## O dangling bond (backed by one Al and one H) near the interface of amorphous Al2O3 on monolayer WSe2, 0.9 Å into the amorphous Al2O3 from interface 2, total charge 0, reaction: O-H → bare O + H on a nearby anion
HISS + transition-state theory with a kT/h prefactor results
remark: one path at one site in one model; not checked against measurements
log10 of the zero-point-corrected forward rate per second (at 125 °C): 2.3
log10 of the zero-point-corrected forward rate per second (at 400 °C): 6.9

## bare Mo(110), band of the symmetric Mo-N stretch of NH bonded to C and two Mo (mixed with the skeletal bend at C bonded to two C, Mo and N; one mode per cell) at the reacting site after the step aniline → NHPh* + H* (aniline dissociates at a bond to H), 1.1 nm² cell
r2SCAN+rVV10 results
remark: such values missed their lab check in r2SCAN+rVV10; the product may have lower forms
harmonic wavenumber: 401 cm-1
harmonic wavenumber with D in place of H: 390 cm-1